First-principles data

Task: estimate the r2SCAN molecular dynamics result for a recoiling Hf atom in HfO2 (monoclinic baddeleyite structure, axes a < b < c, β = 99°, bonded to 7 O, 192-atom cell at 0 K, kicked along [-1 -0.09 0.02], 47° from pointing at a bonded neighbour, on a line that passes 0.8 Å from the O atom 3.5 Å ahead, one trajectory after a recoil of 51.4 eV).
Answer: kinetic energy of the struck atom (at 92.08 fs) 0.85 eV, kinetic energy of the struck atom (at 137.9 fs) 0.45 eV, kinetic energy of the struck atom (at 207.88 fs) 1.87 eV, kinetic energy of the struck atom (at 308.63 fs) 0.88 eV, kinetic energy of the struck atom (at 462.38 fs) 0.16 eV and kinetic energy of the struck atom (at 694.87 fs) 0.02 eV

Task: estimate the r2SCAN molecular dynamics result for a knocked-on oxygen atom in Si2N2O (single 18.8 eV recoil event, 200-atom sinoite supercell with a > b > c at 0 K, struck atom 2-fold coordinated by Si, momentum along [-0.18 0.26 1], at 61° to the direction of a bonded atom, initial line of flight passing 1.3 Å from the N atom 2.5 Å ahead).
Answer: kinetic energy of the struck atom (at 2.99 fs) 17.68 eV, kinetic energy of the struck atom (at 3.74 fs) 17.16 eV, kinetic energy of the struck atom (at 6.02 fs) 15.54 eV, kinetic energy of the struck atom (at 8.4 fs) 13.40 eV, kinetic energy of the struck atom (at 12.73 fs) 8.12 eV and kinetic energy of the struck atom (at 19.43 fs) 3.60 eV

Task: estimate the r2SCAN molecular dynamics result for a knocked-on tungsten atom in WS2 (2H, PKA with 6 S neighbours, 150 atoms, T = 0 K, r2SCAN+rVV10 lattice, direction [0.69 0.31 -1 -0.51], 31° from the closest bond vector, passing 1.2 Å from the S atom 2.1 Å ahead, one run with E_PKA = 17.2 eV).
Answer: kinetic energy of the struck atom (at 96.65 fs) 1.20 eV, kinetic energy of the struck atom (at 141.95 fs) 0.59 eV, kinetic energy of the struck atom (at 210.62 fs) 0.04 eV, kinetic energy of the struck atom (at 312.8 fs) 0.09 eV, kinetic energy of the struck atom (at 469.61 fs) 0.07 eV and kinetic energy of the struck atom (at 707.58 fs) 0.07 eV

Task: estimate the r2SCAN molecular dynamics result for a knocked-on oxygen atom in ZnGaInO4 (layered Ga/Zn-ordered structure (b < a < c), PKA bonded to 2 Ga and 2 Zn, 182-atom supercell at 0 K, recoil along [0.73 1 0.09], 38° from aiming at a bonded neighbour, passing 0.5 Å from the O atom 3.2 Å ahead, one trajectory after a 15.7 eV recoil) (remark: may be off, as a trajectory didn't conserve energy well).
Answer: kinetic energy of the struck atom (at 2.45 fs) 14.61 eV, kinetic energy of the struck atom (at 4.09 fs) 12.60 eV, kinetic energy of the struck atom (at 5.77 fs) 10.18 eV, kinetic energy of the struck atom (at 8.52 fs) 9.11 eV, kinetic energy of the struck atom (at 12.66 fs) 9.44 eV and kinetic energy of the struck atom (at 19.04 fs) 5.63 eV